First-principles data

Task: estimate the r²SCAN+rVV10 result for SrN2O6 (111) (Pa-3) on zinc fluoride (101) (P42/mnm).
Answer: interface separation energy 0.603 J/m2, shortest interatomic distance across the interface 2.01 Å and interface dipole Δ 0.618 eV

Q: What does r²SCAN+rVV10 with HSE06 band edges give for the interface between copper (001) and rock salt-structured lithium chloride (001)?
A: The Schottky barrier Φ_n is 3.70 eV.

Task: estimate the r²SCAN+rVV10 result for cobalt disilicide (110) (Fm-3m) on NiSi3P4 (102) (I-42m) (remark: this method failed a lab check: work of separation).
Answer: interface separation energy 2.32 J/m2

Q: What does r²SCAN+rVV10 give for ordered GaSb0.5As0.5 [I-42d]?
A: The E_f is -0.3 eV/atom.

Task: estimate the r²SCAN+rVV10 with HSE06 band edges result for the interface between gold (111) and wolframite-structured magnesium tungstate (010).
Answer: Schottky barrier Φ_n 1.91 eV

Q: What does r²SCAN+rVV10 give for lead (110) (Fm-3m) on ZrGeTe4 (010) (Cmc21) (remark: this method failed a lab check: work of separation)?
A: The interface separation energy is 0.453 J/m2.

Task: estimate the r²SCAN+rVV10 with HSE06 band edges result for the 2D heterostructure SnSb2Te4/PtSeTe (remark: this method failed a lab check: barrier for holes).
Answer: valence band step from SnSb2Te4 to PtSeTe 0.102 eV

Q: What does r²SCAN+rVV10 with HSE06 band edges give for the 2D heterostructure bismuth selenide/tin disulfide?
A: The conduction band step from SnS2 to Bi2Se3 is -0.518 eV.

Task: estimate the r²SCAN+rVV10 result for P63/mmc Mg(0001) on P63mc PbI2(0001) [4H polytype] (remark: this method failed a lab check: work of separation).
Answer: interface separation energy 0.200 J/m2

Q: What does r²SCAN+rVV10 give for Co2MnGe (100) (Fm-3m) on manganese selenide (100) (Fm-3m) (remark: this method failed a lab check: work of separation)?
A: The interface separation energy is 2.14 J/m2.

Q: What does r²SCAN+rVV10 with HSE06 band edges give for the 2D heterostructure molybdenum disulfide/W0.5Mo0.5Se2?
A: The conduction band step from W0.5Mo0.5Se2 to MoS2 is -0.469 eV.

Task: estimate the r²SCAN result for FeCo3Al2 [P-3m1] (partner: Mg(0001)).
Answer: work of adhesion at the interface with Mg(0001) calculated with the r2SCAN functional 2.10 J/m2, r2SCAN wetting ratio with Mg(0001) 1.717 and interfacial energy with Mg(0001) (r2SCAN) 0.90 J/m2